Computed values

Crystal & Symmetry & Case & Theory & Remark & Result \\
\hline
rhombohedral Mg$_2$Cd$_2$Zn$_3$O$_7$ (magnesium cadmium zinc oxide) & R3m, #160 & point defect v$_{\mathrm{Cd}}^{×}$ (site 2 of 2), 42-atom cell & r2SCAN+rVV10 & doubtful: the moment doesn't fit the electron count, so bands are partly filled on this k-mesh & total magnetization of the cell 1.752 μB; largest local spin magnetic moment μ$_{spin}$ 0.470 μB \\
hexagonal RaIn$_2$P$_2$ (radium indium phosphide) & P6$_3$/mmc, #194 & point defect v$_{\mathrm{In}}^{×}$, 30-atom cell & EV93 & - & total magnetization of the cell 1.003 μB; largest local spin magnetic moment μ$_{spin}$ 0.111 μB \\
RbKAuSb & Amm2 & Si substituting for Sb (10-fold site), 1 in 8 & PBEsol & - & total magnetization of the cell 1 μB; largest local spin magnetic moment μ$_{spin}$ 0.167 μB \\
tetragonal ordered Mg$_{0.125}$Zn$_{0.875}$O & I$\bar{4}$2m, #121 & point defect P$_{\mathrm{O}}$ (next to 4 Zn), 1 in 16 & PBEsol & doubtful & total magnetization of the cell 0.333 μB; largest local spin magnetic moment μ$_{spin}$ 0.102 μB \\
Ni & Fm-3m & Nb substituting for Ni, 1 in 27 & r2SCAN+rVV10 & doubtful & total magnetization of the cell 16.77 μB \\
orthorhombic K$_2$CuP (potassium copper phosphide) & Cmcm, #63 & point defect Ni$_{\mathrm{Cu}}$, 1 in 8 & PBEsol & - & total magnetization of the cell 1 μB; largest local spin magnetic moment μ$_{spin}$ 0.574 μB \\
monoclinic Mg$_3$Cd$_3$S$_5$Te & Cm, #8 & point defect P$_{\mathrm{S}}$ (site 3 of 5), 1 in 15 & PBEsol & doubtful & total magnetization of the cell 0.000 μB; largest local spin magnetic moment μ$_{spin}$ 0.075 μB \\
stannite copper zinc tin sulfide & - & point defect Re$_{\mathrm{Cu}}$, 1 in 8 & LDA & doubtful & total magnetization of the cell 0.457 μB; largest local spin magnetic moment μ$_{spin}$ 0.181 μB \\
tetragonal Rb$_2$MgMnF$_6$ (rubidium magnesium manganese fluoride) & P4/mmm, #123 & point defect v$_{\mathrm{Rb}}^{×}$, 30-atom cell & r2SCAN+rVV10 & not the ground state & total magnetization of the cell 14 μB; largest local spin magnetic moment μ$_{spin}$ 4.236 μB \\
trigonal Ta$_2$Nb$_3$V$_2$N$_7$ (tantalum niobium vanadium nitride) & P3m1, #156 & point defect Cl$_{\mathrm{N}}$ (site 4 of 7), 14.3% Cl & LDA & - & total magnetization of the cell 0.000 μB \\
trigonal SrMn$_2$Sb$_2$ (strontium manganese antimonide) & P$\bar{3}$m1, #164 & point defect S$_{\mathrm{Sb}}$, 1 in 12 & r2SCAN+rVV10 & doubtful & total magnetization of the cell 0.333 μB; largest local spin magnetic moment μ$_{spin}$ 4.232 μB \\
RaGa2Br6 & - & neutral Ra vacancy in a sheet, 36-atom cell & r2SCAN & - & total magnetization of the cell 2 μB; largest local spin magnetic moment μ$_{spin}$ 0.091 μB \\